Computed values

1. Hg6S2TeSe3 in P1: CAM-B3LYP (remark: doubtful: it includes the strain energy of another functional's geometry) excess enthalpy over a mechanical mixture of Cmc21 Hg3SSe2 and Cmc21 Hg3STe2 -13.15 meV/atom
2. Hg3STeSe in P21: CAM-B3LYP (remark: doubtful: it includes the strain energy of another functional's geometry) excess enthalpy over a mechanical mixture of Cmc21 Hg3SSe2 and Cmc21 Hg3STe2 3.461 meV/atom